the reaction HMe-amd* → Me-amd* + H* on Si-terminated CoSi2(111) (HMe-amd: N,N'-dimethylacetamidine, Me-amd: N,N'-dimethylacetamidinate) was studied in harmonic transition-state theory on r²SCAN+rVV10//rev-vdW-DF2 (remark: the same calculation in rev-vdW-DF2 missed its lab check on barriers), where its base-10 logarithm of the forward reaction rate constant in s⁻¹ at 200 °C equals 6.2, its base-10 logarithm of the forward reaction rate constant in s⁻¹ at 300 °C equals 7.3, its base-10 logarithm of the forward reaction rate constant in s⁻¹ at 400 °C equals 8.0, its log10(k_rev/s⁻¹) at 300 °C, per site at unit coverages equals 2.1 and its log10 of the reactive sticking probability at 300 °C equals 0.0. Within r²SCAN+rVV10, CF2 adsorbed on Ir(111), with a quarter layer of O in fcc hollows (2×2) (coverage 0.98 per nm², intact) (remark: at best metastable, as a reacted form is lower in r2SCAN+rVV10) is found to have a slab deformation energy of 0.33 eV, an E_def(adsorbate) of 0.01 eV, a ΔE_int of the deformed adsorbate and slab of -3.37 eV, a nonlocal correlation contribution to the adsorption energy (dispersion) of -0.25 eV, a change in vibrational zero-point energy (ZPE) due to adsorption of 0.10 eV and a highest harmonic vibrational frequency of the adsorbate of 1228 1/cm. An O atom (bonded to 2 In and 2 Zn at 1.95 to 2.21 Å) in amorphous InGaZnO4 (pristine, quenched model 3) was studied in r2SCAN (remark: such values missed their lab check; a learned potential made the glass), where its ¹⁷O quadrupolar coupling constant C_Q equals -3.34 MHz and its electric field gradient asymmetry parameter equals 0.47. MoO2Cl2 adsorbed on a full inhibitor layer of pyrrole (bound by pyrrole + OH* → C4H4N* + H2O; 2.7 per nm²) on amorphous Al2O3 surface with an OH density of 7.2 nm⁻² (1.11 nm² slab cell, gas phase at 10 Pa) was studied in transition-state theory on r²SCAN+rVV10 (remark: not checked against measurements; one patch of a glass that a learned potential made; the slab has a lower form; with estimated vibrations), where its log10 of the fractional coverage of physisorbed or chemisorbed intact molecules in equilibrium with the gas at 400 °C, not counting reactions equals -5.6. Mg substituting for C in 4H-SiC (4H phase, quasicubic C site, +2 charge state, spin moment 2 μ_B, Mg displaced from the lattice site, without scattering by free carriers, direction-averaged) was studied in HSE06 (partly with r²SCAN force constants) + T-matrix and Boltzmann transport (remark: the same calculation in r2SCAN missed its lab check on dopants that give free carriers; the defect's scattering is probably a little low; leaves out scattering by the defect's spin or reorientation; may not be converged in the phonon mesh; from a small supercell, whose images affect the defect strongly), where its defect density threshold for 10% suppression of κ_ph at T = 300 K equals 2.2e+18 per cm³ and its defect density threshold for 50% suppression of κ_ph at T = 300 K equals 3.8e+19 per cm³. Within r²SCAN+rVV10, hydroxylated monoclinic ZrO2(-111), with 4.5 bridging OH per nm², after replacing 4.5 OH per nm² by Br (surface unit cell of 1.33 nm²) is found to have a broken backbonds per supercell of 0.0. Zn–O scission by HF2⁻(aq) in a cluster model of In, Ga, Zn or Sn oxide such as IGZO or ITO (Zn(OH)(H2O)2–OSn(OH)3) (3 additional explicit water molecules, 1 M etchant, pathway in which the metal first binds the incoming group) was studied in ωB97M-V/C-PCM//B3LYP-D4 (remark: this method missed its lab check; includes the metal's uptake of water; the metal may hold too few waters; forms with a further bridge, which can be much lower, were left out), where its ΔG(separated reactants → reactant complex) at 25 °C equals -98.2 kJ/mol, its ΔG_TS1 relative to the sum of the isolated reactants (Zn–F bond making, T = 25 °C) equals -93.6 kJ/mol, its G(first intermediate) − G(separated reactants) at 25 °C (intermediate with the bond intact and a new non-water group on the metal) equals -132.0 kJ/mol, its ΔG(separated reactants → transition state 2) for forming the Zn–F bond at 25 °C equals -115.0 kJ/mol, its relative Gibbs energy ΔG of INT2 (bond uncleaved, incoming non-water group bound to the metal, 25 °C, separated reactants as zero) equals -132.7 kJ/mol and its ΔG(TS3, Zn–O cleavage) vs. separated reactants at 25 °C equals -94.4 kJ/mol. Within transition-state theory on PBEsol with r²SCAN+rVV10's prefactor, an isolated Ru adatom on W(110) whose top layer contains Sn at a fraction of 1/4 (remark: not checked against measurements; the added element's arrangement is assumed) is found to have a Γ_hop per path in the easiest direction at 25 °C of 6.2e-14 s⁻¹, a Γ_hop per path in the easiest direction at 100 °C of 7.7e-09 s⁻¹, a Γ_hop per path in the easiest direction at 250 °C of 0.0049 s⁻¹ and a Γ_hop per path in the easiest direction at 400 °C of 8.1 s⁻¹. the HfS2/Ga2S3 heterobilayer with polar α-In2Se3-type Ga2S3 (1×1 overlayer on a 1×1 polar layer strained to match it, going from the state polarized away from HfS2 to the state polarized toward it) was studied in rev-vdW-DF2 (remark: not checked against measurements), where its ΔE/A equals 0.69 meV Å⁻², its ESP step change (top-side vacuum minus bottom-side vacuum) equals 2.745 V and its change in the interlayer electrostatic potential offset (mean over HfS2 atoms minus mean over polar-layer atoms) equals 1.338 V. loss of the CH3CH(CH3)NC(CH3)NC(CH3)CH3 ligand from Cu(CH3CH(CH3)NC(CH3)NC(CH3)CH3)* to the Cu(111) surface, leaving Cu* was studied in r²SCAN+rVV10//rev-vdW-DF2 (remark: this method puts whole depositions too far uphill), where its reaction energy for separately adsorbed reactants and products equals 0.73 eV. Within PBE0-D3(BJ)//ωB97X-D3(BJ), the gas-phase dissociation W(vinyl)F5 → W(vinyl)F4 + F (remark: not checked against measurements) is found to have a BDE at 0 K of 4.09 eV. the surface reaction CCHCHCCCHO(ads) + O(ads) → CCHCHCCCO(ads) + OH(ads) on Mo(111) was studied in harmonic transition-state theory on RPBE//rev-vdW-DF2, where its log10(k_f/s⁻¹) at 200 °C, per site at unit coverages equals 2.2, its log10(k_f/s⁻¹) at 300 °C, per site at unit coverages equals 4.1, its log10(k_f/s⁻¹) at 400 °C, per site at unit coverages equals 5.5 and its log10(k_rev/s⁻¹) at 300 °C, per site at unit coverages equals 4.1. Within transition-state theory on r²SCAN+rVV10, the reaction O-H* + HfCl4 → O-HfCl3* + HCl at a full inhibitor layer of trimethoxy(phenyl)silane (bound by SiPh(OMe)3 + H* → SiC8H11O2* + CH4O; 2.5 per nm²), less one molecule per cell, on amorphous HfO2 surface with an OH density of 6.7 nm⁻² (1.19 nm² slab cell, gas phase at 10 Pa) (remark: not checked against measurements; one patch of a glass that a learned potential made; the reference layer relaxed to a lower form; with estimated vibrations) is found to have a base-10 logarithm of the product desorption rate constant in s⁻¹ at 250 °C of 10.5 and a base-10 logarithm of the reactive sticking coefficient, 250 °C of 0.0. Within HSE06 on r²SCAN geometries, an O atom (neighbours Ga at 1.86 Å (which has 4 O), Ga at 1.91 Å (3 O), In at 2.13 Å (5 O); 2.87 Å from the defect) at an O vacancy (charge +1; the missing O was bonded to 2 Ga and 1 Zn; nearest metals Ga at 1.8 Å, Zn at 2.0 Å, In at 2.5 Å, Ga at 3.0 Å and Zn at 3.2 Å) in amorphous In-Ga-Zn oxide (In:Ga:Zn = 2:3:1) (remark: not checked against measurements; a learned potential made the glass; it may ionize in a larger cell; this form is never the stable one in HSE06) is found to have a Fermi contact coupling A_iso of ¹⁷O of -104 MHz, a principal value of A(¹⁷O) with the smallest magnitude of -95.0 MHz, a ¹⁷O hyperfine coupling A_yy (intermediate-magnitude principal value) of -96.0 MHz and a ¹⁷O hyperfine coupling A_zz (largest-magnitude principal value) of -121 MHz. Within r²SCAN+rVV10, lone W atom on a free-standing 1H-MoS2 sheet, one layer thick, with Nb substituting for one Mo (at the saddle point for penetration through the sheet) (remark: the path crosses beside the opening) is found to have a distance of closest approach between W and Nb atoms of 3.13 Å and an energy penalty for distorting the sheet of 8.46 eV. Within ωB97X-D3(BJ), the reactant complex of the gas-phase protolysis PtCl2(CO)2 + CH3OH → Pt(CH3O)Cl(CO)2 + HCl (singlet) is found to have a molar entropy at 298 K and 1 bar referenced to the isolated reactants of -132.7 J/(mol K) and a net charge of the first reactant fragment from Hirshfeld population analysis of 0.02 e. A Zn atom (bonded to 4 O; 3.55 Å from the defect) at an O vacancy (charge 0; the missing O was bonded to 1 In and 3 Zn; nearest metals In at 1.5 Å, Zn at 1.7 Å, Zn at 2.4 Å, Zn at 2.4 Å and In at 3.4 Å) in amorphous In-Zn oxide (In:Zn = 1:1) was studied in LAK on r²SCAN geometries (remark: such values missed their lab check; a learned potential made the glass), where its ⁶⁷Zn quadrupole coupling constant (C_Q) equals 20.9 MHz. Within LAK on r²SCAN geometries, an In atom (bonded to 6 O at 2.09 to 2.31 Å) in amorphous In-Ga-Zn-O (In:Ga:Zn = 10:1:1) (pristine, quenched model 1) (remark: such values missed their lab check, which had only other elements; a learned potential made the glass; the sign means little, as η is near 1) is found to have a ¹¹⁵In quadrupolar coupling constant C_Q of 59 MHz. A Hf atom (bonded to 7 O at 2.07 to 2.48 Å and 1 Cl at 2.76 Å; bonded to the added Cl; 3.4 Å into the amorphous HfO2 from the electrode's outer plane) at Cl on O's site (2.3 Å into the amorphous HfO2 from the electrode's outer plane) in a stack of TiN(001)/amorphous HfO2/TiN(001) with an excess of 5.2 O atoms nm⁻² was studied in r2SCAN (remark: one small model of the interface; the stack has a lower, rebuilt form), where its ground-state net Bader charge on the hafnium atom equals 2.72 e and its number of electrons gained by the core-ionized atom in bands within ~1 eV of E_F equals 0.34. Within PBEsol, the La-Ni compound LaNi [Cmcm] (at the r2SCAN equilibrium geometry, lattice constants ordered a < c < b) is found to have a Sharvin conductance per unit area through the (001) plane of 0.754 ×10¹⁵ S/m², a Sharvin conductance per unit area through the (100) plane of 0.610 ×10¹⁵ S/m², a Sharvin conductance per unit area through the (010) plane of 0.444 ×10¹⁵ S/m², a Sharvin conductance per unit area through the (110) plane of 0.599 ×10¹⁵ S/m², a Sharvin conductance per unit area through the (101) plane of 0.705 ×10¹⁵ S/m² and a Sharvin conductance per unit area through the (011) plane of 0.719 ×10¹⁵ S/m². Within ωB97M(2)//PBE0-D3(BJ), the gas-phase reaction Rh(C5Me5)(CO)2 → Rh(CO)2 + C5Me5 (remark: not checked against measurements; far from the other functionals) is found to have a bond-breaking enthalpy at 298 K of 408.8 kJ/mol. Within ωB97M-V//ωB97X-D3(BJ), MoO2F2 + CH3OH → MoO(CH3O)(OH)F2 (addition, gas phase) (remark: not checked against measurements) is found to have a Δ_rH(298 K) of -45.4 kJ/mol, a Δ_rG(100 °C, 1 bar) of 12.9 kJ/mol, a Δ_rG(200 °C, 1 bar) of 28.9 kJ/mol, a Δ_rG(300 °C, 1 bar) of 44.7 kJ/mol and a Δ_rG(400 °C, 1 bar) of 60.4 kJ/mol. Within r²SCAN+rVV10, the reaction O-AlMe(OiPr)* + H2O → O-Al(OH)(OiPr)* + CH4 (co-reactant's ligand exchange; following O-H* + AlMe2(OiPr) → O-AlMe(OiPr)* + CH4; the grafted Al is bonded to one O and one OH of the surface) on α-cristobalite SiO2(101) with 4.9 single silanols per nm² (1.63 nm² cell) (remark: not checked against measurements) is found to have an adsorption energy before reaction, E(adsorbed) − E(separated) of -0.93 eV, an overall reaction energy, from separated reactants to separated products of -1.49 eV, an energy of reaction from isolated reactants to adsorbed products, before any product desorbs of -1.66 eV and an E_des (product) of 0.17 eV. A B interstitial in diamond (C) (in the lowest-lying minimum on its diffusion path) was studied in PBEsol (remark: the same calculation in r2SCAN missed its lab check), where its relaxation volume (charge state -1, electron reservoir at the VBM) equals 12.3 Å^3 and its relaxation volume for q = -1, E_F at the CBM equals 11.5 Å^3. gaseous TiMeF2 (name: difluoro(methyl)titanium) was studied in r²SCAN-D4//ωB97X-D3(BJ) (remark: not checked against measurements; a ground state's spin is unsure), where its electron affinity (adiabatic) equals 0.73 eV and its anion VDE equals 1.10 eV. the gas-phase dissociation MoCl5(SMe)⁻ → MoCl4(SMe) + Cl⁻ was studied in ωB97M-V//ωB97X-D3(BJ) (remark: not checked against measurements), where its 0 K dissociation energy equals 2.02 eV. Within ωB97M-V//ωB97X-D3(BJ), the gas-phase dissociative electron attachment e⁻ + AlCl2(NEt2) → AlCl2 + NEt2⁻ (remark: not checked against measurements) is found to have a 0 K thermochemical threshold energy of 3.35 eV. the surface reaction Ta(CH3O)5* + H* → Ta(CH3O)4* + CH3OH* on the Al-terminated Al3Ta(110) surface was studied in rev-vdW-DF2, where its length of the breaking Ta-O bond in the transition state equals 3.76 Å, its transition-state O–H distance for the bond being formed equals 1.35 Å, its rigid-slab imaginary frequency at the first-order saddle point, given as a positive number equals 1224 1/cm, its net charge on the adsorbate at the saddle point (Bader partitioning) equals -1.96 e and its zero-point energy contribution to the forward activation barrier equals -0.09 eV. gaseous Hf(NMe2)(OH) (name: (dimethylamido)(hydroxo)hafnium) was studied in ωB97M-V without VV10//ωB97X-D3(BJ), where its molecular dipole moment equals 1.87 D. wurtzite Al0.75Sc0.25N with Y on 16.7% of the cation sites ((0001) film at -1% biaxial strain, one quasi-random Al28Sc12Y8N48 cell) was studied in r²SCAN+rVV10 (remark: not checked against measurements), where its lattice constant a equals 3.318 Å and its cell length c equals 5.125 Å. gaseous tBuCl (name: tert-butyl chloride) was studied in B2GP-PLYP-D3(BJ)//ωB97X-D3(BJ) (remark: not checked against measurements), where its AEA (anion consists of loosely bound fragments) equals 0.30 eV and its VDE of the anionic complex of weakly interacting fragments equals 3.21 eV. an antiparallel bilayer of PtS2 sliding from AbC AcB to AbC BaC stacking (under a vertical pressure of 1 GPa, sites lettered from the bottom, anions in capitals) was studied in optB86b-vdW (remark: not checked against measurements; sensitive to the choice of valence shells), where its energy barrier for interlayer sliding equals 33.91 meV per unit cell, its sliding energy barrier per unit area equals 3.118 meV Å⁻² and its interlayer shear strength equals 770 MPa.